Calculated properties

C-type Sc<sub>2</sub>O<sub>3</sub>, phosphorus substituting for oxygen (P<sub>O</sub>); DD-RSH-CAM; minimum P–O interatomic distance in charge state +7 1.51 angstrom; P off-site displacement, q = +7 2.19 angstrom